r²SCAN predicts that the 193Ir Mössbauer effect in Sc₂Ir₅ZnB₂ (space group P4/mbm, tetragonal) has a ⟨δ⟩ relative to Ir metal of -0.14 mm/s.

r²SCAN gives Ti2CuAs3 (space group P-4m2) an atomic volume of 16 Å^3/atom.

r²SCAN predicts that AgMgP₂O₇ (space group C2, monoclinic) has a net magnetization of 0.0 Bohr magnetons per atom.

r2SCAN+rVV10 shifted to the HSE06 gap gives K2LiGeCl5 (space group Cmc21) a refractive index along the a axis at 589 nm of 1.82, a refractive index along the b axis at 589 nm of 1.80 and a refractive index n in the crystallographic c direction at λ = 589 nm of 1.84.

r2SCAN+rVV10 shifted to the HSE06 gap gives Ba₄TiP₄ (space group P-43n, cubic) a n_∞ of 2.85, an ε_∞ of 8.14, a refractive index at 589 nm of 3.73, an energy at which direct absorption first reaches 1 per micrometre of 1.71 eV, a calculated optical absorption onset relative to E_g of 0.03 eV and an energy at which direct absorption first reaches 10 per micrometre of 1.96 eV.

r²SCAN gives Y₂MgRu₃ (space group P6₃/mmc, hexagonal) a calculated band gap E_g of 0.0 eV.

r2SCAN+U+rVV10 shifted to the HSE06 gap gives (NH₄)₂Co(H₂P₂O₇)₂·2H₂O (space group P-1, triclinic) a real part of the refractive index at 589 nm with the electric field 38° off the a axis of 1.54, a 589 nm refractive index along an indicatrix axis inclined at 42° to b of 1.55 and a refractive index at 589 nm at 18° to the c axis of 1.58.

r2SCAN+rVV10 predicts that C₄H₇N₅O (space group P-1, triclinic) has a d_NN(H–N) of 1.01 Å, a d_NN(C–H) of 1.09 Å, a d_NN(C–O) of 1.22 Å and a d_NN(C–N) of 1.32 Å.